Calculated properties

Q: What does PBEsol on HSE06 geometries give for a Ga vacancy (V(Ga)) in InGaZnO4 (P2/m) (Ga and Zn ordered in rows, charge 0, spin 1/2, about C1 symmetry, nucleus: In with 6 O at 2.15 to 2.22 Å, 3.88 Å from the atom with the most spin) (remark: the state is in doubt)?
A: The indium-115 quadrupole coupling constant eQV_zz/h is 187 MHz and the net unpaired spin inside the atomic Voronoi polyhedron is 0.000 electrons.

Q: What does HSE06 hybrid DFT give for Zn on In's site next to a vacancy of In in bixbyite In2O3 (Ia-3) (charge -1, spin 1/2, on the In site with 6 O at a mean 2.18 Å and the In site with 6 O at a mean 2.19 Å, about C1 symmetry, nucleus: In with 5 O at 2.09 to 2.20 Å, 3.36 Å from the atom with the most spin)?
A: The indium-115 quadrupole coupling constant eQV_zz/h is 315 MHz, the η is 0.27, the net unpaired spin inside the atomic Voronoi polyhedron is 0.000 electrons, the net s-electron spin within the atom's projector augmented-wave sphere is -0.001 electrons and the d-projected spin magnetization within the atom's PAW sphere is 0.001 electrons.